VSn3SSe7 (Pm), sheet, 2 layers; r2SCAN+D3(BJ); largest local spin magnetic moment μ<sub>spin</sub>: 1.254 μB
Pb<sub>4</sub>Cd<sub>2</sub>S<sub>3</sub>Se<sub>3</sub> (C2/m); PET-OMat-S (machine-learned potential) (remark: without LO-TO splitting); top zone-centre optical mode: 199 cm⁻¹
Nb<sub>2</sub>MoCo(110) surface (Fm-3m), 6.6-Å-thick slab; GGA-PBEsol; E<sub>vac</sub> − E<sub>F</sub>: 4.61 eV
Ga<sub>3</sub>As<sub>2</sub>Sb (P-4m2), neutral antisite Sb on the As sublattice (site 3 of 3), 24-atom cell, μ<sub>i</sub> = μ<sub>i</sub>(pure element); GGA-PBEsol; formation enthalpy: 0.49 eV